First-principles data

- Bi₂SeS₂ [Pnma], neutral V_Bi: r2SCAN+rVV10 change in total cell magnetization due to one vacancy 1 Bohr magnetons
- Zn₃CdTe₄ [P4̄3m]: r2SCAN+rVV10 shear modulus of elasticity 21 GPa, Young's modulus 55 GPa
- BeBaSiO₄(010) [Cm]: r²SCAN E_vac − E_CBM (semilocal DFT) 2.38 eV, ionization energy (IE) calculated with a semilocal XC functional 7.60 eV
- InZn₂Zr(111) [P4/mmm]: RPBE RPBE molecular adsorption energy of NH₃ -0.75 eV